First-principles data

hybrid DFT (HSE06) predicts that a neutral Ge monovacancy (site 2 of 2) in Ge2SnTe3 (P3m1, no. 156) (24-atom cell, from the pure elements) (remark: doubtful: it includes the strain energy of another functional's geometry) has a formation energy of 0.32 eV.
rev-vdW-DF2 predicts that a neutral Cu interstitial in TlAsTe2 (R3m) (28-atom cell, from the pure elements) (remark: doubtful: it includes the strain energy of another functional's geometry) has a formation energy of 0.62 eV.
rVV10 predicts that the neutral P self-interstitial in aluminum thiophosphate (AlPS4) (C2/m, no. 12) (48-atom cell, from the pure elements) (remark: doubtful: the cell isn't fully relaxed) has a formation energy of 2.22 eV.
PET-OMAD-S (machine-learned potential) gives a neutral Ga monovacancy in Ga4MgV2 (I4/mmm, no. 139) (28-atom cell, from the pure elements) a formation energy of 1.54 eV.
DFT-PBEsol predicts that a neutral Sb monovacancy (next to 2 Al and 2 In) in ordered In0.75Al0.25Sb (Amm2, no. 38) (32-atom cell, from the pure elements) has a formation energy of 2.71 eV.
DFT (r2SCAN) gives the neutral Ge self-interstitial in strontium orthogermanate (Sr2GeO4) (I4/mmm, no. 139) (35-atom cell, from the pure elements) (remark: doubtful: it includes the strain energy of another functional's geometry) a formation energy of 6.73 eV.
hybrid DFT (HSE06) gives a neutral Si monovacancy (site 6 of 10) in GeSi10Sn3 (Cm, no. 8) (42-atom cell, from the pure elements) (remark: doubtful: it includes the strain energy of another functional's geometry) a formation energy of 2.60 eV.
hybrid DFT (HSE06) predicts that a neutral Mo monovacancy in MoNb3 (Fm-3m, no. 225) (32-atom cell, Mo-rich) (remark: doubtful: it includes the strain energy of another functional's geometry) has a formation energy of 3.67 eV.
BEEF-vdW gives a neutral Cl vacancy (site 1 of 2) in Na2AgPbCl6 (R3) (30-atom cell, from the pure elements) (remark: doubtful: it includes the strain energy of another functional's geometry) a formation energy of 0.78 eV.
DFT (LDA) predicts that a neutral In monovacancy (next to 1 Ga, 1 S and 2 Se) in GaIn3S2Se2 (Cm, no. 8) (24-atom cell, from the pure elements) (remark: doubtful: it includes the strain energy of another functional's geometry) has a formation energy of 2.99 eV.
r2SCAN+SOC predicts that neutral C in an interstitial position in Al8Cu4Zr (Immm, no. 71) (26-atom cell, from the pure elements) (remark: doubtful: it includes the strain energy of another functional's geometry) has a formation energy of 0.76 eV.
optB86b-vdW gives the neutral Cu self-interstitial in Cu2GaHf2 (P4/mbm, no. 127) (30-atom cell, from the pure elements) (remark: doubtful: it includes the strain energy of another functional's geometry) a formation energy of 0.60 eV.
vdW-DF-cx predicts that a neutral Pt antisite on the S site in La6PtS2Se3 (P-1, no. 2) (36-atom cell, from the pure elements) (remark: doubtful: it includes the strain energy of another functional's geometry) has a formation energy of 3.01 eV.
SevenNet-0 (machine-learned potential) gives a neutral Te vacancy (site 6 of 8) in a sheet of Zr2TiPdTe8 (36-atom cell, from the pure elements) a formation energy of 1.62 eV.
DFT-PBEsol predicts that a neutral I antisite on the Pt site in a sheet of AcIPt (24-atom cell, from the pure elements) has a formation energy of 0.79 eV.
DFT-PBEsol gives a neutral S monovacancy (next to 1 Hg and 3 Zn) in Hg2STe2Zn (Cm, no. 8) (36-atom cell, from the pure elements) a formation energy of 1.66 eV.
DFT (r2SCAN) predicts that a neutral Si vacancy (10-fold site) in Zr4NiSi4 (C2/m) (27-atom cell, from the pure elements) has a formation energy of 3.30 eV.
DFT (r2SCAN) predicts that a neutral Pt antisite on the Si site (4-fold site) in Pt4Si3Sr2 (C2, no. 5) (36-atom cell, from the pure elements) (remark: doubtful: the cells may differ in a second way, such as a distortion that only some of them made, so their differences needn't come from the stated change) has a formation energy of 1.08 eV.
SevenNet-l3i5 (machine-learned potential) gives a neutral Sc-on-Al antisite (site 2 of 2) in Sc3GaAl2N6 (Pm) (24-atom cell, from the pure elements) a formation energy of -1.41 eV.
DFT (r2SCAN) predicts that a neutral Au monovacancy (site 2 of 3) in Au5Hf (C2/m, no. 12) (36-atom cell, Au-rich) has a formation energy of 0.86 eV.
TM gives a neutral In monovacancy (site 1 of 4) in Al3AsIn4P6 (P1, no. 1) (28-atom cell, from the pure elements) (remark: doubtful: it includes the strain energy of another functional's geometry) a formation energy of 4.15 eV.
DFT-PBEsol gives a neutral Zr-on-Hf antisite (site 3 of 3) in Hf5ZrRu6 (Cmmm) (36-atom cell, from the pure elements) a formation energy of 0.25 eV.
WC gives a neutral B interstitial in SrNiGa3 (I4mm) (25-atom cell, from the pure elements) (remark: doubtful: it includes the strain energy of another functional's geometry) a formation energy of 1.19 eV.
DFT-PBEsol predicts that a neutral Ti monovacancy (6-fold site) in CuSb5Ti10 (C2, no. 5) (32-atom cell, from the pure elements) has a formation energy of 1.72 eV.